| formula | symmetry | case | functional | remark | mean change in bond length on relaxing from the ideal cut [%] | largest distance between nuclei across the wire [Å] |
|---|---|---|---|---|---|---|
| niobium disilicide | No. 180 | isolated [0001] nanowire with a diameter of 1.01 nm, made, 36 atoms per repeat, as Nb12Si24 | r2SCAN meta-GGA | partly reconstructed from the ideal cut; magnetic here, unlike the bulk, perhaps spuriously | -0.4 | 9.3 |
| nickel | No. 225 | isolated [110] nanowire with a diameter of 0.99 nm, made, 18 atoms per repeat | DFT (PBEsol) | - | -1.2 | 9.1 |
| osmium monosilicide | No. 221 | isolated [110] nanowire with a diameter of 1.18 nm, made, 36 atoms per repeat, as Os18Si18 | r2SCAN meta-GGA | magnetic here, unlike the bulk, perhaps spuriously | -1.2 | 10.7 |
| Ta2N | P-3m1 | free-standing 0.65 nm diameter [0001] nanowire, 12 atoms per repeat, as Ta8N4 | r2SCAN meta-GGA | magnetic here, unlike the bulk, perhaps spuriously | -4.3 | 5.0 |